{"formula": "Rb3Ir2H9", "sg": "P63/mmc", "xc": "r2SCAN", "effective mass of conduction electrons within the a–b plane [mₑ]": 1.9, "electron effective mass along [001] [mₑ]": 0.79}
{"formula": "IrKRb₂Cl₆", "sg": "P3̄m1", "xc": "r2SCAN+rVV10", "effective mass of conduction electrons within the a–b plane [mₑ]": 1.0, "electron effective mass along [001] [mₑ]": 9.1}
{"formula": "Na2SrAl4Si4O16", "sg": "Iba2", "xc": "r2SCAN", "electron effective mass along b [mₑ]": 0.48, "electron effective mass along [001] [mₑ]": 0.49, "electron m* (∥ a) [mₑ]": 0.50}
{"formula": "C10H6Br2Cl4CuN2", "sg": "C2/c", "xc": "r2SCAN+rVV10", "electron effective mass along b [mₑ]": 34}
{"formula": "Ga₂MgBr₄", "sg": "C2/m", "xc": "r2SCAN+rVV10", "m_e* (16° from [100]) [mₑ]": 0.78, "electron effective mass along b [mₑ]": 0.87, "m_e* (16° from c*) [mₑ]": 1.8}
{"formula": "NbTiYO₆", "sg": "P2₁/c", "xc": "r2SCAN", "CB effective mass m_e* at 13° from the a* direction [mₑ]": 2.6, "electron effective mass m_e* at 13° from c [mₑ]": 6.4}
{"formula": "Cs2CuBr5", "sg": "I4mm", "xc": "r2SCAN+rVV10", "effective mass of conduction electrons within the a–b plane [mₑ]": 3.5}
{"formula": "C₁₁H₁₀N₄", "sg": "P1̄", "xc": "r2SCAN+rVV10", "m_e* at 16° from [011̄] [mₑ]": 0.93, "CB effective mass m_e* at 20° from the a* direction [mₑ]": 3.1, "m_e* at 16° from [111] [mₑ]": 9.5}
{"formula": "Cs2KTaTe4", "sg": "I-42m", "xc": "r2SCAN+rVV10", "effective mass of conduction electrons within the a–b plane [mₑ]": 0.79, "electron effective mass along [001] [mₑ]": 1.1}
{"formula": "RbCsSiSeS₂", "sg": "C2/m", "xc": "r2SCAN+rVV10", "m_e* at 15° from [101] [mₑ]": 0.73, "electron effective mass along b [mₑ]": 1.1, "m_e* at 7° from [101̄] [mₑ]": 3.6}
{"formula": "Ta₂InBiO₈", "sg": "P1̄", "xc": "r2SCAN", "m_e* at 8° from [111̄] [mₑ]": 1.2, "m_e* at 12° from [11̄0] [mₑ]": 3.3, "m_e* at 19° from [101] [mₑ]": 3.6}
{"formula": "C₁₄H₂₄LiP", "sg": "P1̄", "xc": "r2SCAN+rVV10", "CB effective mass m_e* at 5° from the a* direction [mₑ]": 1.1, "m_e* at 12° from [011] [mₑ]": 1.2, "m_e* at 5° from [011̄] [mₑ]": 2.2}
{"formula": "C₂₄H₁₀Cr₂F₄O₁₀P₂", "sg": "P1̄", "xc": "r2SCAN+rVV10", "CB effective mass m_e* at 5° from the a* direction [mₑ]": 4.5, "m_e* at 8° from [011] [mₑ]": 12, "m_e* at 15° from [011̄] [mₑ]": 28}
{"formula": "Gd₃ONSe₂", "sg": "C2/m", "xc": "r2SCAN", "electron effective mass along b [mₑ]": 0.40, "m_e* (3° from [100]) [mₑ]": 3.2, "m_e* (3° from c*) [mₑ]": 27}
{"formula": "NpO₆S", "sg": "P2₁/c", "xc": "r2SCAN", "m_e* (8° from [100]) [mₑ]": 28, "m_e* (8° from c*) [mₑ]": 46}
{"formula": "C₇H₇Br₂N", "sg": "P2₁/c", "xc": "r2SCAN+rVV10", "m_e* at 7° from [101] [mₑ]": 0.82, "m_e* at 8° from [101̄] [mₑ]": 3.0, "electron effective mass along b [mₑ]": 3.3}